DFT results

We ran PBEsol on rescaled r2SCAN geometries on (10-10) cleavage through a layer of interstitial N in aluminum nitride [P6_3mc] (hexagonal wurtzite, 1.62 nitrogen atoms per square nanometer, equivalent to 1 in 4 planar primitive cells, uncharged cell, parted where the atomic planes lie 1.79 Å apart, aluminum and nitrogen topmost on both new surfaces) (remark: not checked against measurements) and found that its W_sep(with N) − W_sep(pure) per N atom for rigid cleavage is -0.10 eV, its critical stress σ_c for rigid cleavage, estimated at the r²SCAN peak-stress opening is 42.2 GPa and its relative change in peak traction compared with the pure crystal, estimated at the r2SCAN peak opening is 0.2 %.